Computed values

4H-SiC(0001) slab whose top-layer Si atoms are each capped with a single H, etch step (*C)3Si• + CH3F(g) → (*C)3SiF + CH3(g) (the dangling bond taking F from CH3F), 0.98 nm² supercell by HSE06-D3(BJ)//r2SCAN+rVV10 with a CCSD(T) cluster correction (remark: this method missed its lab check on barriers; a barrierless path may exist; on the hexagonally stacked one of this polytype's two terraces; semilocal DFT tends to lower or remove radicals' barriers) → reaction barrier measured from the adsorbed initial state 0.88 eV, saddle-point energy relative to the separated-reactant asymptote 0.76 eV, backward activation energy E_a,b (adsorbed products as reference) 2.81 eV
C-type Dy2O3, Ag interstitial defect by r2SCAN (remark: the guest may have taken a host atom's site) → shortest Ag–O bond length, q = -1 2.25 angstrom
In2O3 in the amorphous phase, H atom (neighbours In at 1.86 Å (which has 5 O), In at 1.93 Å (5 O); nearest O at 2.47 and 2.51 Å) at an O vacancy with one H 3.3 Å away (charge 0; as H on metal; the missing O was bonded to 3 In; the metals nearest to the vacant site are In at 1.6 Å, In at 2.1 Å, In at 2.4 Å, In at 3.1 Å and In at 3.8 Å) by LAK on r2SCAN geometries (remark: not checked against measurements; a learned potential made the glass; this form is never the stable one in HSE06) → ¹H Fermi contact hyperfine coupling 9.7 MHz, principal ¹H hyperfine coupling constant of least magnitude 8.7 MHz, intermediate-magnitude principal value of the ¹H hyperfine tensor 9.0 MHz, principal ¹H hyperfine coupling constant of greatest magnitude 11.4 MHz
splitting of surface-bound Si2H6 into adsorbed SiH3SiH2 and one hydrogen adatom on the silicon-terminated (112) face of tetragonal MoSi2 precovered with 5.6 iodine atoms per square nanometer, 1.24 nm² surface supercell by optB88-vdW//rev-vdW-DF2 (remark: the same calculation in rev-vdW-DF2 missed its lab check on clean surfaces' barriers; the surface itself rearranges; the layer rearranges into a higher form than its reference, and a lower one may exist; the barrier may be far too high, as the path may not begin at the reactant's lowest pose; the search may have missed a lower arrangement of the layer) → reverse reaction barrier with respect to separately adsorbed products 0.84 eV
P on Si's site near the interface of HfO2/SiO2 on Si0.75Ge0.25(001) strained to Si, 2.1 Å into the Si0.75Ge0.25 from interface 1, the upper (001) face of Si0.75Ge0.25 against SiO2 by HSE06 (remark: one site in one model; includes a wider rearrangement of the stack; this method missed its lab check) → ε(+1/0) − E_VBM, Si0.75Ge0.25 0.54 eV
single-layer Al2Te3 with an α-In2Se3-type structure, in a form with sixfold metals and the middle anion centred (AbCaB), on its own relaxed lattice by r2SCAN+rVV10 (remark: not checked against measurements) → relative energy with respect to the polar structure 276.46 meV per 5-atom cell
dissociation of adsorbed SiH3Cl into SiH3* and Cl* on the Ru/Si-terminated (110) surface of CsCl-type RuSi at an extra Si precoverage of 14.4 nm⁻², 0.97 nm² surface supercell by RPBE//rev-vdW-DF2 (remark: not checked against measurements; the surface itself rearranges) → reaction energy at infinite separation of the adsorbed species -0.63 eV
Ti3AlC(001)/m-HfO2(001)/Ti3AlC(001) MIM structure, added C atom (bonded to 2 Al at 2.04 to 2.05 Å, 3 Ti at 2.16 to 2.33 Å and 1 Hf at 2.60 Å; 0.5 Å outside the electrode's outer plane) at interstitial C (0.5 Å outside the electrode's outer plane) in a stack by r2SCAN ΔSCF (remark: atoms' shifts narrowly missed their lab check; one small model of the interface; the stack's own moments are left out) → C 1s CEBE (zero at E_F, scale calibrated to one measured line) 282.52 eV, C 1s core-electron binding energy (CEBE) minus its mean inside the electrode without the defect 0.54 eV
an O vacancy holding one H in amorphous In-La oxide (In:La = 5:1), mean over sites by HSE06 (relaxed in HSE06) + transition-state theory with r2SCAN prefactors (remark: a learned potential made the glass; not checked against measurements; in r2SCAN it would probably ionise first at some sites) → log10 k_hop(100 °C) in s⁻¹, minimum-E_a transfer of H from a metal cation to a lattice oxygen giving OH, charge state +1 -2.8, log10 k_hop(250 °C) in s⁻¹, minimum-E_a transfer of H from a metal cation to a lattice oxygen giving OH, charge state +1 1.6, log10 k_hop(400 °C) in s⁻¹, minimum-E_a transfer of H from a metal cation to a lattice oxygen giving OH, charge state +1 4.2
amorphous Si3N4 with 4.3 NH2 and 4.3 NH per nm², band of the Si-N stretch of NH2 bonded to Si (mixed with the motion of the slab's own bonds; the higher in wavenumber of 2 such; one mode per cell) at the reacting site after the step N-H* + HfCl4 → N-HfCl3* + HCl, 1.2 nm² cell by PBEsol (remark: one small patch, and a learned potential made the glass; the product may have lower forms) → mean internuclear distance r of the bonds taking part in the stretch 1.704 angstrom
cubic OsAl (space group Pm-3m, no. 221), Ta impurity, chemical potentials bounded by the elemental phases or spontaneous vacancy formation, competing compounds not considered by RPBE on r2SCAN geometries (remark: the same calculation in r2SCAN missed its lab check; this route is in doubt) → equilibrium activation energy Q for diffusion via Os vacancies in the Os-rich limit, measured from its lowest-energy site 5.47 eV, Q (V_Os mechanism, equilibrium, Al-rich, from the most stable site) 3.29 eV
a bilayer of α-In2Se3-type In2S3 (fourfold side up) on α-In2Se3-type In2S3 (fourfold side down) sliding from AbBcA BaCcB to AbBcA CbAaC stacking, at -2% biaxial strain, sites lettered from the bottom, anions in capitals by optB86b-vdW (remark: not checked against measurements; a layer's own planes slip at some shifts, so it may keep its form only by symmetry; this method probably binds layers somewhat too strongly) → energy per unit area required to separate the layers 19.89 meV/Å^2
first activated complex formed as H3PO4 breaks the Si–N bond of SiF3–N(SiH3)2 (a cluster mimicking silicon nitride) in aqueous medium, no further explicit waters, etchant at 1 mol/L, associative path; at this point: Si-O forms by ωB97M-V/SMD//B3LYP-D4 → Si-N WBO (bond to leaving group) 0.80, IAO charge on the central Si atom 2.01 e, intrinsic atomic orbital (IAO) charge of the departing nitrogen -1.35 e, Wiberg bond index of the forming Si–O bond 0.19
Mo(211) slab, initially bare, with N surface coverage of 6.2 atoms per square nanometre, reaction 1/2 N2(g) → N(surface), surface unit cell of 0.97 nm² by rev-vdW-DF2//r2SCAN+rVV10 (remark: r2SCAN+rVV10 missed its lab check; r2SCAN+rVV10's magnetism here may be an artefact) → mean energy of reaction for building up this coverage from zero -1.59 eV, avg. reaction energy, initial coverage 4.1 nm⁻², final coverage as stated -1.61 eV
ZnO:I (P6₃mc) with [I] = 5.9×10²⁰ cm⁻³ (1.39% of O sites), non-SOC calculation, ordered array of neutral impurities, host at its undoped r2SCAN lattice constants by r2SCAN (remark: the same calculation in HSE06 missed its lab check) → band-filling shift of the absorption edge for as many electrons in the rigid bands of the dopant-free host 0.956 eV, optical effective mass for the same electron doping modeled by a rigid Fermi-level shift in the undoped host 0.395 mₑ, unscreened plasma frequency ħω_p (rigid-band model of the undoped host, same electron density) 1.43 eV
Ge(001)-(2×1)-H surface, reaction SiHCl3(g) + H* → SiHCl2* + HCl(g) (exchange with a surface group; the molecule's Si atom gives one of its own H atoms to the leaving group, and takes the surface's) at a surface Sn atom next to Ge, surface cell area 2.56 nm² by transition-state theory on HSE06-D3(BJ)//r2SCAN+rVV10 (remark: not checked against measurements) → log10 of the reaction rate per free site in s⁻¹ from the gas at 1 Torr and 300 °C -9.0, log10 of the reaction rate per free site in s⁻¹ from the gas at 1 Torr and 400 °C -7.3, log10 of the reaction rate per free site in s⁻¹ from the gas at 1 Torr and 500 °C -6.0, log10 of the rate constant in s⁻¹ from an intermediate at 300 °C -2.0, log10 of the rate constant in s⁻¹ from an intermediate at 400 °C 0.1, log10 of the rate constant in s⁻¹ from an intermediate at 500 °C 1.8
Ir adatom on bare ZrN(100) by transition-state theory on r2SCAN+rVV10 (remark: this method missed its lab check on barriers; the program warned about an electronic state; the prefactor is assumed, and may be tenfold off) → k_hop per path along the easiest direction (T = 25 °C) 0.096 s⁻¹, k_hop per path along the easiest direction (T = 100 °C) 72 s⁻¹, k_hop per path along the easiest direction (T = 250 °C) 150000 s⁻¹, k_hop per path along the easiest direction (T = 400 °C) 1.1e+07 s⁻¹
beta-Ga2O3 (space group C2/m), Sn on Ga's site next to Zn on Ga's site, charge 0, on the Ga site with 6 O at 1.94 to 2.07 Å by r2SCAN → net atomic charge from Bader analysis for one Ga atom 4.0 Å from the center of the defect 2.00 e, net atomic charge from Bader analysis for one Ga atom 4.5 Å from the center of the defect 2.00 e, net atomic charge from Bader analysis for one Ga atom 4.7 Å from the center of the defect 2.00 e
wurtzite AlN with Ca on 16.7% of the cation sites and Si on 16.7% of the cation sites, (0001) film at -1% biaxial strain, one quasi-random Al32Ca8Si8N48 cell, lowest unconstrained path found for polarization reversal in 48 formula units by r2SCAN+rVV10 (remark: not checked against measurements) → polarisation switching barrier 70.9 meV per formula unit
clean m-HfO2(-111), one impact of a neutral 25 eV F atom, normal incidence, impact line 0.80 Å from an O atom 1.2 Å below the top and 1.59 Å from a Hf atom 1.2 Å below the top, slab at 0 K, at peak force on the projectile by RPBE on r2SCAN geometries (remark: not checked against measurements; one trajectory, not a mean) → PE vs. resting slab + distant projectile 10.12 eV
an O vacancy near the interface of amorphous HfO2 on amorphous Al2O3, 1.9 Å into the amorphous Al2O3 from interface 1, at a site bonded to 3 Al by r2SCAN (remark: one site in one model; not converged with the cell's size; a lower structure may be missing; the same calculation in HSE06 missed its lab check) → U_eff = E(q+1) + E(q−1) − 2E(q) at q = +1 -0.65 eV
monoclinic HfO2(010) sandwiched between Pt(111) electrodes, Pt atom (bonded to 9 Pt at 2.69 to 2.84 Å; 2.7 Å from the defect's centre; in the electrode's outer plane) at F on O's site (2.4 Å into the monoclinic HfO2(010) from the electrode's outer plane) in a stack by LAK ΔSCF on r2SCAN geometries (remark: atoms' shifts narrowly missed their lab check; one small model of the interface) → ΔBE (Pt 4f, same atom, with defect minus without) -0.48 eV
cyclo[CCHCHCHCH]* ⟶ CHCHCHCHC* on RuAl(110) with mixed Al/Ru termination by rev-vdW-DF2 (remark: this method missed its lab check) → forward activation barrier from the adsorbed reactant 0.54 eV
Al(CH3CH(CH2)CH3)2F surface species on the Al-terminated (100) facet of NiAl by r2SCAN+rVV10//rev-vdW-DF2 (remark: the same calculation in rev-vdW-DF2 missed its lab check; some starts fell apart, so it may be short-lived) → adsorption energy (negative values indicate binding) -2.66 eV, ΔE_form (ref. Al(s), CH4(g), HF(g), H2(g)) 1.76 eV